Calculated properties

monoclinic Hf2 Mn2 S8 Zr1 (C2)
functional: HSE06
avg. distance from Zr to its 6 NNs: 2.560 Å
avg. distance from Hf to its 6 NNs: 2.534 Å

monoclinic Hf1 Mo1 Se8 Zr2 (C2/m)
functional: r2SCAN+rVV10
avg. distance from Zr to its 6 NNs: 2.678 Å

monoclinic O6 Th1 Zr2 (C2/m)
functional: r2SCAN
avg. distance from Zr to its 6 NNs: 2.105 Å

HfZrMoSi2 (Cmmm)
functional: r2SCAN
avg. distance from Zr to its 6 NNs: 2.746 Å

triclinic Hf1 S5 Te1 Zr2 (P1)
functional: HSE06+D3
avg. distance from Zr to its 6 NNs: 2.613 Å

orthorhombic ordered Hf0.125Zr0.125Ti0.75N (Fmmm)
functional: r2SCAN
avg. distance from Zr to its 6 NNs: 2.208 Å